First-principles data

1. C14 HfAl₂ (P6₃/mmc), neutral Al on the Hf site, 36-atom supercell, Hf-rich conditions: LDA (remark: doubtful: it includes the strain energy of another functional's geometry) E_form 2.62 eV
2. VTaC2 (R-3m), (10-10) surface, 4.4 Å film: PBE electron work function 4.46 eV
3. NbWCr₂N₂ (P4mm), (110) slab, thickness t = 6.4 Å: PBE (remark: doubtful) average nearest-neighbour interatomic distance 2.037 Å, slab thickness d between the centres of the outermost atoms 4.583 Å, shortest interatomic contact 1.957 Å
4. In5GaP6 (P3m1), neutral Ga-on-In antisite (site 3 of 5), 36-atom cell, from the pure elements: rSCAN (remark: doubtful: it includes the strain energy of another functional's geometry) E_form -0.09 eV
5. SiO₂ (P6₃22), neutral Li in an interstitial position, 36-atom host supercell: PBE (remark: doubtful) total magnetization of the cell 0.333 Bohr magnetons, highest spin moment of any atom 0.020 Bohr magnetons
6. Ga₃PAs₂ (Pmm2), Si-on-As substitution (site 3 of 3), 1 out of 8: PBEsol (remark: doubtful) calculated largest eigenvalue gap in the neighborhood of the Fermi level 0.553 eV
7. SrCaMg2O8 (P-1): PBEsol (remark: doubtful) electron band mass 1.65 m₀
8. GaAlNAs (P3m1), C-on-As substitution, 25% C doping: PBEsol lattice parameter a 3.451 Å, c-axis lattice parameter 5.816 Å, average distance from the dopant site to its 4 nearest neighbors 1.970 Å, ΔV_atom/V_atom -9.081 %
9. CuPt-ordered InAlP₂ (R3m), (112̄0) slab, thickness t = 8.1 Å: PBE average nearest-neighbour interatomic distance 2.406 Å, slab thickness d between the centres of the outermost atoms 6.817 Å, shortest interatomic contact 2.347 Å
10. Ti₂TaVGe₂Si₆ (C2): PET-OMat-S (machine-learned potential) cell volume per atom 14.4 Å³ per atom
11. Ga₄Se₃S (P3m1), neutral vacancy on the Se sublattice (site 2 of 3), biaxial ε_∥ = -2.4% on (0001), 32 atoms/cell: PBE+D3(BJ) average outward displacement of the defect's nearest neighbors -0.253 Å, greatest distance moved by any host atom 0.263 Å
12. Zr4Co4BiSb3 (P-43m): PBE electron band mass 1.69 m₀